Simulation summary

crystal & space group & theory & result \\
\hline
Hf2RhIrBi2 & Pm & DFT-r2SCAN & electron density of states mass 0.051 m_e; effective density of conduction states at 300 K 2.9e+17 per cm³; distance to the next conduction band 0.89 eV; hole mass 0.46 m_e; hole density of states mass 1.4 m_e; effective density of valence states at 300 K 4.2e+19 per cm³ \\
In$_4$As$_3$P & Pmm2 & r2SCAN+rVV10 & electron density of states mass 0.029 m_e; effective density of conduction states at 300 K 1.2e+17 per cm³; distance to the next conduction band 1.37 eV; hole mass 0.43 m_e; hole density of states mass 0.89 m_e; effective density of valence states at 300 K 2.1e+19 per cm³ \\
K$_3$Tl$_4$InBr$_8$ & R-3m & r2SCAN+rVV10 & electron density of states mass 0.93 m_e; effective density of conduction states at 300 K 2.2e+19 per cm³; distance to the next conduction band 0.00 eV; hole mass 0.37 m_e; hole density of states mass 0.35 m_e; effective density of valence states at 300 K 5.3e+18 per cm³ \\
Na$_2$CeScCl$_8$ & P2/m & r2SCAN+U & electron density of states mass 9.3 m_e; effective density of conduction states at 300 K 7.1e+20 per cm³; distance to the next conduction band of its spin 0.08 eV; distance to the conduction bottom of the other spin 0.36 eV; hole density of states mass 22 m_e; effective density of valence states at 300 K 2.7e+21 per cm³ \\
CdAl$_2$Te$_2$Se$_2$ & P1 & r2SCAN+rVV10 & electron density of states mass 0.23 m_e; effective density of conduction states at 300 K 2.8e+18 per cm³; distance to the next conduction band 0.56 eV; hole mass 1.0 m_e; hole density of states mass 2.3 m_e; effective density of valence states at 300 K 8.8e+19 per cm³ \\
RbGaAs$_2$O$_7$ & P-1 & DFT-r2SCAN & electron density of states mass 0.44 m_e; effective density of conduction states at 300 K 7.3e+18 per cm³; distance to the next conduction band 1.90 eV; hole mass 7.8 m_e; hole density of states mass 7.7 m_e; effective density of valence states at 300 K 5.4e+20 per cm³ \\
Ca$_2$In$_2$S$_5$ & P-3m1 & r2SCAN+rVV10 & electron density of states mass 0.25 m_e; effective density of conduction states at 300 K 3.1e+18 per cm³; distance to the next conduction band 0.57 eV; hole mass 1.3 m_e; hole density of states mass 2.8 m_e; effective density of valence states at 300 K 1.2e+20 per cm³ \\
ZnGa$_2$Te$_2$Se$_2$ & C2 & r2SCAN+rVV10 & electron density of states mass 0.22 m_e; effective density of conduction states at 300 K 2.6e+18 per cm³; distance to the next conduction band 0.87 eV; hole mass 0.35 m_e; hole density of states mass 0.84 m_e; effective density of valence states at 300 K 1.9e+19 per cm³ \\
Na$_3$Li$_3$CrBr$_8$ & C2/m & r2SCAN+U+rVV10 & electron density of states mass 2.8 m_e; effective density of conduction states at 300 K 1.2e+20 per cm³; distance to the next conduction band of its spin 3.26 eV; distance to the conduction bottom of the other spin 2.21 eV; hole mass 3.3 m_e; hole density of states mass 2.0 m_e \\
C$_{26}$H$_{26}$Cu$_2$N$_8$O$_8$ & P-1 & r2SCAN+rVV10 & electron density of states mass 13 m_e; effective density of conduction states at 300 K 1.1e+21 per cm³; distance to the next conduction band of its spin 0.04 eV; distance to the conduction bottom of the other spin 1.06 eV; hole mass 5.2 m_e; hole mass within layers 3.5 m_e \\
LuBiCd$_2$O$_6$ & R-3 & DFT-r2SCAN & electron density of states mass 0.23 m_e; effective density of conduction states at 300 K 2.8e+18 per cm³; distance to the next conduction band 3.14 eV; hole mass 3.3 m_e; hole density of states mass 9.3 m_e; effective density of valence states at 300 K 7.1e+20 per cm³ \\
C$_{10}$H$_{10}$BiBr$_5$N$_2$ & P-1 & r2SCAN+rVV10 & electron density of states mass 5.3 m_e; effective density of conduction states at 300 K 3e+20 per cm³; distance to the next conduction band 0.24 eV; hole mass 14 m_e; hole density of states mass 9.0 m_e; effective density of valence states at 300 K 6.8e+20 per cm³ \\